Simulation summary

## bare W(110) surface, reaction Hf(NMe2)4 → C8H23HfN4* + H* (by C-H scission; Hf(NMe2)4 = tetrakis(dimethylamido)hafnium) at a full inhibitor layer of C6H6 (bound by C6H6 → C6H5* + ½ H2; 2.7 per nm²), less one molecule per cell,, 1.48 nm² cell
r²SCAN+rVV10 results
reacting C-H distance at the transition state: 1.43 angstrom
reacting H-W distance at the transition state: 1.82 angstrom
reacting C-W distance at the transition state: 2.40 angstrom

## bare Ru(0001) surface, reaction Ti(NMe2)4 → C8H23N4Ti* + H* (by C-H scission; Ti(NMe2)4 = tetrakis(dimethylamido)titanium) at a full inhibitor layer of butanethiol (bound by BuSH → C4H9S* + ½ H2; 5.7 per nm²), less one molecule per cell,, 1.57 nm² cell
r²SCAN+rVV10 results
remark: an unconfirmed saddle
reacting C-H distance at the transition state: 1.85 angstrom
reacting H-Ru distance at the transition state: 1.79 angstrom
reacting C-Ru distance at the transition state: 3.18 angstrom

## bare Cu(111) surface, reaction Ru(EtCp)2 → C14H17Ru* + H* (by C-H scission; Ru(EtCp)2 = bis(ethylcyclopentadienyl)ruthenium) at a full inhibitor layer of 1,3-dimethylimidazol-2-ylidene (bound by IMe → C5H7N2* + ½ H2; 3.4 per nm²), less one molecule per cell,, 1.48 nm² cell
r²SCAN+rVV10 results
remark: an unconfirmed saddle
reacting C-H distance at the transition state: 1.69 angstrom
reacting H-Cu distance at the transition state: 1.59 angstrom
reacting C-Cu distance at the transition state: 2.19 angstrom